Computed values

Formula; Symmetry; Case; Theory; Remark; Result; experiment
ZnCl2; R-3m; -; r²SCAN+rVV10; -; "mass per unit volume 3.60 g cm⁻³; energy above the convex hull of competing phases 16 meV/atom; atomization energy per atom 2.84 eV atom⁻¹"; ZnCl2 (phase not stated): density 2.91 g/cm³, cohesive energy 789.14 kJ/mol, or 2.7263 eV per atom (atomisation enthalpy at 298 K)
YScBr6; R3; -; r²SCAN+D4; -; calculated electronic band gap 3.6 eV; -
Ti2CdC; P63/mmc; -; r2SCAN meta-GGA; -; intrinsic resistivity at 300 K 16 μΩ cm; -
WOCl3; Imm2; -; r²SCAN+D4; -; "mass per unit volume 4.45 g cm⁻³; energy above the convex hull of competing phases -6 meV/atom"; -
TbAgPo2; P212121; -; r2SCAN meta-GGA; -; average volume per atom 32 Å³ per atom; -
Sc3BN; P3m1; -; PBEsol with the coupling to phonons; -; Sommerfeld coefficient 5.21 mJ/(mol K²); -
OsAsP; Pmn21; -; r²SCAN+rVV10; -; formation enthalpy -0.4 eV atom⁻¹; -
LiMg4Sn2B6; P-3m1; -; r²SCAN+rVV10; -; formation enthalpy -0.2 eV atom⁻¹; -
Ti2TaH2; I4/mmm; -; r2SCAN meta-GGA; -; formation enthalpy -0.3 eV atom⁻¹; -
BaCuSi2As3; P21/m; -; r²SCAN+rVV10; -; "conduction-band density of states effective mass 0.28 m0; lightest principal electron mass 0.19 m0; heaviest principal electron mass 0.50 m0; energy separation to the next conduction band at the CBM 0.72 eV; DOS effective mass m_d* for holes 1.24 m0; minimum eigenvalue of the hole effective-mass tensor 0.31 m0"; -
Cs2GeF6; Fm-3m; -; HSE06 hybrid DFT; -; calculated electronic band gap 8.8 eV; -
ThCr2Si2-type SmCo2P2; -; -; r2SCAN meta-GGA; "4f moments left out; the magnetic order is undecided"; "largest atomic magnetic moment 0.91 μ_B; saturation magnetic polarisation J_s 0.29 T; abs(P(E_F)) 0.0 %; ferromagnetic stabilization energy relative to the lowest competing magnetic order 0.0 meV per magnetic atom"; -
Ca3Ag3AuP2; P-62m; -; r2SCAN meta-GGA; -; average volume per atom 21 Å³ per atom; -
InMo6S8 Chevrel phase; -; -; r²SCAN+rVV10, from the optical spectrum; -; ħω_p (Drude) 1.68 eV; -
LiHf2N3; C2/m; -; optB86b-vdW; -; average volume per atom 11 Å³ per atom; -
NaSr3N; P63/mmc; -; r2SCAN meta-GGA; -; "intraband plasma energy at the r2SCAN level 2.99 eV; r2SCAN resistivity of a square wire of width 8 nm at 300 K 38.1 μΩ cm; Ziman resistivity ρ_e-ph at T = 77 K (r²SCAN) 3.45 μΩ cm; r2SCAN phonon-limited TCR at 300 K 0.36 % per K; Drude momentum relaxation time at T = 300 K calculated with r²SCAN 30.4 fs; electrical resistivity anisotropy ratio (max/min) 2.01"; -
MgS2; P-421m; -; r2SCAN meta-GGA; -; formation enthalpy -0.9 eV atom⁻¹; -
Cs3PO2S2; Pnma; gap: G0W0; the Bethe-Salpeter equation (on r²SCAN's bands); -; "E_b^BSE (lowest singlet exciton) 1.184 eV; splitting between the lowest singlet and the lowest bright exciton 14 meV; splitting between the lowest singlet and the first non-dark singlet 14 meV; total oscillator strength per unit volume of the lowest-energy bright exciton 0.25 per nm³; first bright exciton's oscillator strength in its most strongly absorbed polarisation 0.8 per nm³; E(S_1) − E(T_1) 446.7 meV"; -
Ca3YbN; R3m; -; r2SCAN meta-GGA; -; magnetization M 0.0 μB/atom; -
SrPtHg8; P4/mmm; -; r2SCAN meta-GGA; -; magnetization M 0.0 μB/atom; -
Cs3H(SH)2; C2/m; -; r2SCAN meta-GGA; -; "mass per unit volume 3.50 g cm⁻³; energy above the convex hull of competing phases 72 meV/atom; atomization energy per atom 2.61 eV atom⁻¹"; -
strontianite (SrCO3); Pnma; -; at 0 K, the Pockels tensor; -; "largest component of the clamped Pockels tensor 0.00 pm/V; maximum clamped n³r/ε (ε along the applied field) 0.00 pm/V; clamped n³r along the optimal direction 0.0 pm/V"; -
KNbWO6; Pnma; -; r2SCAN meta-GGA; without LO-TO splitting; highest phonon wavenumber at q = 0 (without LO–TO splitting) 975 cm-1; -
Re5RuAlSi3; P4mm; -; r2SCAN meta-GGA; -; average volume per atom 13 Å³ per atom; -